Simulation summary

r2SCAN meta-GGA run on Gd₄Co₃Ga₁₆ in P4/mmm, tetragonal finished: net moment = 0.00 μB/atom
r2SCAN+U run on Pb2MnWO6 in Fm-3m finished: net moment = 0.00 μB/atom
r2SCAN+rVV10 run on CuN₂F₂ in C2/m, monoclinic finished: net moment = 0.00 μB/atom
r2SCAN+rVV10 run on KIn₂NpI₆ in R3, rhombohedral finished: net moment = 0.40 μB/atom
r2SCAN meta-GGA run on CrPd₉Ga₂ in P4/mmm, tetragonal finished: net moment = 0.00 μB/atom
r2SCAN meta-GGA run on CrNiRh in Imm2 finished: net moment = 0.00 μB/atom
r2SCAN meta-GGA run on FePd₆Sn in P4/mmm, tetragonal finished: net moment = 0.00 μB/atom
r2SCAN+rVV10 run on Cs₂MnHfSe₄ in Fddd, orthorhombic finished: net moment = 0.00 μB/atom